{"formula": "orthorhombic Pb₅Si₂C", "sg": "Cmm2", "xc": "HSE06", "N(E) within ~0.2 eV of EF [states/eV per atom]": 0.383}
{"formula": "TiPdNiSi", "sg": "F-43m", "xc": "r2SCAN", "N(E) within ~0.2 eV of EF [states/eV per atom]": 0.581, "mean magnitude of the group velocity on the Fermi surface [10⁵ m/s]": 3.387, "ħω_p (directional average) [eV]": 3.748, "bulk resistivity × MFP, directional mean [10⁻¹⁶ Ω m²]": 12.96}
{"formula": "rhombohedral Ta₂CoAl₃", "sg": "R-3m", "xc": "rVV10", "N(E) within ~0.2 eV of EF [states/eV per atom]": 0.824}
{"formula": "rhombohedral Y₂ZnFe₃", "sg": "R-3m", "xc": "r2SCAN", "N(E) within ~0.2 eV of EF [states/eV per atom]": 1.145, "spin polarisation near the Fermi level [%]": -53.67, "max. atomic spin moment ms [Bohr magnetons]": 2.609}
{"formula": "tetragonal Pt₅InP", "sg": "P4/mmm", "xc": "rSCAN", "N(E) within ~0.2 eV of EF [states/eV per atom]": 0.177}
{"formula": "cubic La₃CoSn", "sg": "Pm-3m", "case": "+1.6% biaxial strain in (111), no Poisson relaxation", "xc": "PBEsol", "N(E) within ~0.2 eV of EF [states/eV per atom]": 0.778, "total energy per atom referenced to zero strain [meV per atom]": 5.652, "mean in-plane normal stress in the tension-positive convention [GPa]": 1.953}
{"formula": "tetragonal SrCa₃Zn₂", "sg": "P4mm", "xc": "OFR2", "N(E) within ~0.2 eV of EF [states/eV per atom]": 0.810}
{"formula": "ScTiMn4", "sg": "F-43m", "xc": "PBEsol", "N(E) within ~0.2 eV of EF [states/eV per atom]": 1.259, "spin polarisation near the Fermi level [%]": 32.25, "Voigt–Reuss–Hill shear modulus [GPa]": 43.16, "aggregate Young's modulus Y (VRH) [GPa]": 121.0, "single-crystal elastic constant C11 [GPa]": 252.5, "single-crystal elastic constant C12 [GPa]": 180.1}
{"formula": "Cu5Ge", "sg": "R32", "case": "+2.4% biaxial strain in the (0001) plane", "xc": "LDA", "N(E) within ~0.2 eV of EF [states/eV per atom]": 0.300, "total energy per atom referenced to zero strain [meV per atom]": 11.62, "mean in-plane normal stress in the tension-positive convention [GPa]": 6.074}
{"formula": "tetragonal BaPdAlSi₂", "sg": "I4mm", "xc": "PBEsol", "N(E) within ~0.2 eV of EF [states/eV per atom]": 0.331, "Voigt–Reuss–Hill shear modulus [GPa]": 46.84, "aggregate Young's modulus Y (VRH) [GPa]": 118.1, "single-crystal elastic constant C11 [GPa]": 148.8, "single-crystal elastic constant C12 [GPa]": 38.16, "single-crystal elastic constant C13 [GPa]": 56.45}
{"formula": "rhombohedral BaPd₂Au", "sg": "R-3m", "xc": "HSE06", "N(E) within ~0.2 eV of EF [states/eV per atom]": 0.265, "mean magnitude of the group velocity on the Fermi surface [10⁵ m/s]": 10.30}
{"formula": "ZrSn", "sg": "Cmcm", "xc": "WC", "N(E) within ~0.2 eV of EF [states/eV per atom]": 0.530}